Crystal, Symmetry, Case, Method, Remark, Result
dissociative electron capture by gaseous SbCl3(OH2) to form atomic chlorine and SbCl2(OH2)⁻ (a loose cluster of fragments), -, -, PBE0-D3(BJ)//ωB97X-D3(BJ), not checked against measurements; a ground state's spin is unsure, "E_th (thermochemical, 0 K) 1.43 eV"
pair of neutral Zr and Ag atoms in vacuum, -, "lowest electronic state found, head-on collision, by centre-of-mass energy", scalar-relativistic PBE0, not checked against measurements, minimum interatomic separation R_min in a collision at 1 eV 2.051 Å; minimum interatomic separation R_min in a collision at 3 eV 1.915 Å; minimum interatomic separation R_min in a collision at 10 eV 1.680 Å; minimum interatomic separation R_min in a collision at 30 eV 1.429 Å; minimum interatomic separation R_min in a collision at 100 eV 1.153 Å; minimum interatomic separation R_min in a collision at 300 eV 0.918 Å
dissociative electron capture by gaseous CrOCl3 to give CrCl3⁻ and atomic oxygen, -, -, r2SCAN-D4//ωB97X-D3(BJ), not checked against measurements, "E_th (thermochemical, 0 K) 1.41 eV"
rock-salt MgO with 4 Be for Mg in 16 formula units, -, "one quasi-random cell, (111) film clamped to the lattice of NbN, space group P1, pseudocubic axes a ≤ b ≤ c, single domain at 0 K and fixed strain", r2SCAN+rVV10 with PBEsol's Born charges and ε∞, "this method missed its lab check; the rock-salt cell is probably only metastable; the rock-salt cell is far from its ideal form; for one orientation of the dopants; r2SCAN+rVV10 misses the rise in permittivity seen in real (Be,Mg)O films", smallest eigenvalue of the static dielectric tensor 6.11; intermediate principal static dielectric constant 8.24; maximum principal static relative permittivity 18.0
HfO2:Si (6.25 cat%) in the monoclinic P21/c phase, -, "clamped to the polar phase's (111) plane at -1% biaxial strain, in its own lowest orientation, one quasi-random Hf30Si2O64 cell", r2SCAN+rVV10, the monoclinic phase is strongly distorted, mass per unit volume 9.754 g/cc; effective polar phonon wavenumber 299 1/cm
tungstenite (S2W), "P63/mmc, #194", "C–vacancy defect pair (C_S–V_W), 2H polytype, at the measured lattice, charge 0", DFT-r2SCAN, "such values missed their lab check, which had only other elements", "initial-state ΔBE(S 2p) vs. defect-free crystal (single atom at r = 1.5 Å from defect center) 0.99 eV; initial-state ΔBE(S 2p) vs. defect-free crystal (single atom at r = 2.2 Å from defect center) -0.27 eV; S 2p binding energy shift from the defect-free crystal in the initial-state approximation, for one atom 2.5 Å from the defect centre (lower value of 2 site types at this distance) -0.95 eV; initial-state chemical shift of the sulfur 2p binding energy, referenced to the perfect lattice, for the atom with the higher value of 2 distinct kinds lying 2.5 Å from the centre of the defect 1.02 eV; initial-state ΔBE(S 2p) vs. defect-free crystal (single atom at r = 2.8 Å from defect center) 0.89 eV; ΔE_B(W 4f) relative to the perfect crystal (initial state, mean of 2 atoms 3.0 Å from the defect centre) -0.32 eV"
bond cleavage in gaseous CoO(OH)2⁻ yielding Co(OH)2⁻ and a neutral O atom, -, -, ωB97M-V//ωB97X-D3(BJ), "not checked against measurements; unsure, as CCSD(T) disagrees", dissociation energy at 0 K 3.97 eV
amorphous InGaZnO4 (cooled at 3 K/ps), -, "O atom (bonded to 3 In and 1 Zn at 2.03 to 2.31 Å), defect-free, quenched sample 7", DFT-r2SCAN, such values missed their lab check; a learned potential made the glass, ¹⁷O C_Q -2.79 MHz; electric field gradient asymmetry parameter 0.15
Si, "Fd-3m, #227", "primary knock-on silicon atom, bonded to 4 Si, 144-atom cell at 0 K, kicked about 3° off [-3-1-1], 57° from pointing at a bonded neighbour, on a line that passes 0.2 Å from the Si atom 4.5 Å ahead, one trajectory after a recoil of 22.6 eV", r2SCAN molecular dynamics, -, PKA displacement at t = 36.27 fs 3.14 Å; PKA displacement at t = 54.68 fs 3.09 Å; PKA displacement at t = 81.8 fs 3.02 Å
bare W(110) slab, -, "MoCl5 adsorbed on a full inhibitor layer of HCOOH (bound by HCOOH → CHO2* + ½ H2; 7.4 per nm²), 1.48 nm² cell, gas at 10 Pa", transition-state theory on optB88-vdW//r2SCAN+rVV10, not checked against measurements; with estimated vibrations, "log10 θ_eq of the intact molecule at 400 °C, neglecting reactions -0.6"
decomposition of SiCl4* to SiCl3* + Cl* over silicon-terminated tetragonal MoSi2(112) with preadsorbed nitrogen (7.3 atoms/nm²), -, 1.24 nm² cell, harmonic transition-state theory on RPBE//rev-vdW-DF2, the surface itself rearranges; the layer rearranges into a lower form than its reference; the layer has a lower arrangement that the search missed; may include a further rebuilding of the surface, "log₁₀(k_−1/s⁻¹), reverse step, per site with θ = 1 for each reacting adsorbate, T = 300 °C -2.8"
"amorphous multicomponent oxide with In, Ga and Zn cations in a mole ratio of 2:1:1", -, "O atom (bonded to 1 In and 2 Ga; 3.51 Å from the defect) at an O vacancy (charge 0; the missing O was bonded to 1 In and 2 Ga; nearest metals Ga at 1.6 Å, Ga at 1.6 Å, In at 2.1 Å, Zn at 3.2 Å and In at 3.2 Å)", DFT-r2SCAN, such values missed their lab check; a learned potential made the glass, ¹⁷O C_Q 4.70 MHz; electric field gradient asymmetry parameter 0.20
dissociation of adsorbed P2 to 2 adsorbed P atoms on the Si termination of IrSi(011) (cell with b < a < c), -, -, harmonic transition-state theory on optB88-vdW//rev-vdW-DF2, the same calculation in rev-vdW-DF2 missed its lab check on barriers, "log10 of the forward rate constant in s⁻¹ at 200 °C 3.4; log10 of the forward rate constant in s⁻¹ at 300 °C 5.0; log10 of the forward rate constant in s⁻¹ at 400 °C 6.2; log₁₀(k_−1/s⁻¹), reverse step, per site with θ = 1 for each reacting adsorbate, T = 300 °C 11.1"
silyl-transfer reaction InF3 + SiH4 → In(SiH3)F2 + HF in the gas phase, -, -, ωB97M-V//ωB97X-D3(BJ), -, Eckart transmission coefficient for the highest-energy transition state at 100 °C 3.4; Eckart transmission coefficient for the highest-energy transition state at 200 °C 2; Eckart transmission coefficient for the highest-energy transition state at 300 °C 1.6; Eckart transmission coefficient for the highest-energy transition state at 400 °C 1.4
Cu(111) (clean surface), -, "C atom (bonded to 3 H and C) of intact adsorbed EtOH, coverage 1.14 per nm²", PBEsol ΔSCF on r2SCAN+rVV10 geometries, not checked against measurements; the hole is probably overscreened in this small cell, "core-level C 1s binding-energy shift (relative to C bonded to 3 H and C in gaseous EtOH, after adding the adsorbate-free surface's work function) -0.84 eV"
amorphous Al2O3 with 7.2 OH per nm², -, "reaction O-H* + Ru(tmm)(CO)3 → O-Ru(CO)3(tmm·H)* (Ru(tmm)(CO)3 = tricarbonyl(trimethylenemethane)ruthenium) at a full inhibitor layer of butylphosphonic acid (bound by BuPO3H2 + OH* → PC4H10O3* + H2O; 5.4 per nm²), 1.11 nm² cell", optB88-vdW//r2SCAN+rVV10, "not checked against measurements; a structure isn't fully relaxed; from a constrained structure, not a true saddle; one patch of a glass that a learned potential made; the reference layer relaxed to a lower form; the slab has a lower form", "E_TS relative to the separated reactants 13.25 eV; E_a from the adsorbed state 14.00 eV; TS energy on the inhibited surface relative to that on the uninhibited surface, each at its best site 12.86 eV"